When TiTeSe2S2 [P-1] (+3.6% biaxial strain in the (100) plane) is calculated with LDA, the calculated energy gap is 0.2 eV.
We ran HSE06 on the silver indium antimonide Ag6InSb [P-6m2, No. 187] and found that its calculated energy gap is 0.0 eV.
When AuInSSe [I2_12_12_1, No. 24] is calculated with SCAN+rVV10, the calculated energy gap is 0.0 eV.
When the rubidium silver bromide RbAgBr2 [R-3m, No. 166] (lattice fixed to that of RbKBr2) is calculated with evGW0@r²SCAN, the calculated energy gap is 4.6 eV.
Experimentally, InSe (phase not stated) has a band gap of 1.2 eV. When indium monoselenide [P-1, No. 2] is calculated with PBEsol+D3(BJ) (remark: doubtful: it relaxed to a cell whose proportions differ from the given one's by over 8%), the calculated energy gap is 0.0 eV.
When 9R-barium ruthenate [R-3m, No. 166] is calculated with optB88-vdW, the calculated energy gap is 0.0 eV.
We ran r²SCAN on Zr2AlN [R3m] (on the lattice of Zr2GaN) and found that its calculated energy gap is 0.0 eV.
When Ni2Pd7 intermetallic [Fmmm, No. 69] is calculated with r²SCAN, the calculated energy gap is 0.0 eV.
When I2O2Pb2Zn [C2/m, No. 12] is calculated with M06-SX, the calculated energy gap is 3.4 eV.
We ran HSE06 on the molybdenum palladium germanide MoPdGe [P-62m, No. 189] (lattice fixed to that of TiPdGe) and found that its calculated energy gap is 0.0 eV.
When Al2NP [R3m, No. 160] (-1.2% biaxial strain parallel to (0001)) is calculated with rev-vdW-DF2, the calculated energy gap is 0.0 eV.
We ran WC on ordered Ta0.5Nb0.5W0.5Mo1.5 [Pm, No. 6] and found that its calculated energy gap is 0.0 eV.
We ran M06-SX on the yttrium lead tin oxide Y2PbSnO6 [R-3, No. 148] and found that its calculated energy gap is 4.6 eV.
We ran GW (G0W0 from r²SCAN) on BrH4ILi2O2 [Pmm2, No. 25] (under uniaxial strain of +1% in the [001] direction) and found that its calculated energy gap is 6.5 eV.
When Rh4AgLi [Pmmm] (+1.2% shear strain between [010] and [001]) is calculated with HISS+SOC, the calculated energy gap is 0.0 eV.
When Cu4SeO [P-43m] is calculated with HSE06, the calculated energy gap is 2.4 eV.